compound & symmetry & theory & result \\
\hline
O3-NaCoO2 & R-3m & r²SCAN+U & mean Na Bader volume 7.2 Å^3; mean Co Bader volume 7.4 Å^3; mean O Bader volume 11.3 Å^3 \\
Nb5Se8 & C2/m & r2SCAN & mean Nb Bader volume 14.3 Å^3; mean Se Bader volume 26.2 Å^3 \\
RbCu$_{2}$Sc$_{3}$Te$_{6}$ & C2/m & r²SCAN+rVV10 & mean Rb Bader volume 31.6 Å^3; mean Cu Bader volume 15.0 Å^3; mean Sc Bader volume 11.6 Å^3; mean Te Bader volume 41.2 Å^3 \\
NaLi2GdBi2 & P-3m1 & r2SCAN & mean Na Bader volume 9.7 Å^3; mean Li Bader volume 4.0 Å^3; mean Gd Bader volume 21.1 Å^3; mean Bi Bader volume 54.0 Å^3 \\
C29H28O4 & I-4 & r²SCAN+rVV10 & mean C Bader volume 10.5 Å^3; mean H Bader volume 6.8 Å^3; mean O Bader volume 14.1 Å^3 \\
Zr$_{4}$C$_{3}$Sb & P6$_{3}$/mmc & r2SCAN & mean Zr Bader volume 12.7 Å^3; mean C Bader volume 15.0 Å^3; mean Sb Bader volume 28.2 Å^3 \\
Ba$_{3}$Cu$_{2}$P$_{4}$ & C2/m & r2SCAN & mean Ba Bader volume 26.2 Å^3; mean Cu Bader volume 16.8 Å^3; mean P Bader volume 23.9 Å^3 \\
La$_{2}$Pd$_{3}$AuSn$_{4}$ & P$\bar{4}$m2 & r2SCAN & mean La Bader volume 23.7 Å^3; mean Pd Bader volume 22.7 Å^3; mean Au Bader volume 24.8 Å^3; mean Sn Bader volume 22.5 Å^3 \\
YMg$_{4}$Pd$_{5}$ & P4/mmm & r2SCAN & mean Y Bader volume 14.8 Å^3; mean Mg Bader volume 5.7 Å^3; mean Pd Bader volume 26.2 Å^3 \\
ZnBeSe$_{2}$ & Cm & r2SCAN & mean Zn Bader volume 14.2 Å^3; mean Be Bader volume 2.4 Å^3; mean Se Bader volume 31.3 Å^3 \\
LiHoS$_{2}$ & R$\bar{3}$m & r2SCAN & mean Li Bader volume 3.9 Å^3; mean Ho Bader volume 14.8 Å^3; mean S Bader volume 30.9 Å^3 \\
Zn3Ga2(SeO3)6 & P21/c & r2SCAN & mean Zn Bader volume 10.1 Å^3; mean Ga Bader volume 7.1 Å^3; mean Se Bader volume 15.2 Å^3; mean O Bader volume 14.1 Å^3 \\
Ni$_{2}$Pd$_{4}$As$_{3}$ & Amm2 & r2SCAN & mean Ni Bader volume 11.0 Å^3; mean Pd Bader volume 15.7 Å^3; mean As Bader volume 15.0 Å^3 \\
Cs$_{3}$KPo$_{2}$O$_{6}$ & P$\bar{3}$m1 & r²SCAN+rVV10 & mean Cs Bader volume 35.8 Å^3; mean K Bader volume 18.8 Å^3; mean Po Bader volume 29.0 Å^3; mean O Bader volume 18.8 Å^3 \\
Zr$_{2}$NbRu & P4/mmm & r2SCAN & mean Zr Bader volume 14.9 Å^3; mean Nb Bader volume 23.0 Å^3; mean Ru Bader volume 22.5 Å^3 \\
ScCo3Si2 & C2/m & r2SCAN & mean Sc Bader volume 10.4 Å^3; mean Co Bader volume 13.2 Å^3; mean Si Bader volume 13.5 Å^3 \\
MnAl2Se3S & P1 & r2SCAN & mean Mn Bader volume 15.1 Å^3; mean Al Bader volume 6.0 Å^3; mean Se Bader volume 36.7 Å^3; mean S Bader volume 33.1 Å^3 \\
NaGdPo2 & R-3m & r²SCAN+rVV10 & mean Na Bader volume 10.4 Å^3; mean Gd Bader volume 19.8 Å^3; mean Po Bader volume 52.6 Å^3 \\
HfSnF6 & C2/m & r2SCAN & mean Hf Bader volume 9.8 Å^3; mean Sn Bader volume 20.7 Å^3; mean F Bader volume 17.9 Å^3 \\
NbCo$_{5}$Ga$_{4}$ & P4/mmm & r2SCAN & mean Nb Bader volume 13.8 Å^3; mean Co Bader volume 12.4 Å^3; mean Ga Bader volume 11.7 Å^3 \\
SrIr$_{6}$Si$_{4}$ & P$\bar{6}$m2 & r2SCAN & mean Sr Bader volume 15.1 Å^3; mean Ir Bader volume 18.6 Å^3; mean Si Bader volume 9.4 Å^3 \\
La$_{4}$Ge$_{5}$Si$_{2}$ & P2/m & r2SCAN & mean La Bader volume 23.3 Å^3; mean Ge Bader volume 25.1 Å^3; mean Si Bader volume 21.9 Å^3 \\
MoCr$_{4}$Al & F$\bar{4}$3m & r2SCAN & mean Mo Bader volume 17.0 Å^3; mean Cr Bader volume 12.5 Å^3; mean Al Bader volume 8.9 Å^3 \\
Ta$_{2}$V$_{3}$Al & R$\bar{3}$m & r2SCAN & mean Ta Bader volume 18.6 Å^3; mean V Bader volume 13.4 Å^3; mean Al Bader volume 12.8 Å^3 \\